First-principles data

We ran r2SCAN+rVV10 on HN(SiMe3)2 on a bare Ti(0001) slab (adsorbed as the whole molecule, 0.84 per square nanometre) (remark: the slab's magnetism is unchecked; the slab's magnetism is probably much exaggerated; at best metastable, as a reacted form is lower in r2SCAN+rVV10) and found that its shortest interfacial C-Ti bond, adsorbate C to substrate Ti is 2.74 Å, its shortest interfacial N-Ti bond, adsorbate N to substrate Ti is 2.42 Å, its largest Si-N bond length change upon adsorption is 0.066 Å, its largest N-H bond length change upon adsorption is 0.020 Å and its largest C-H bond length change upon adsorption is 0.016 Å.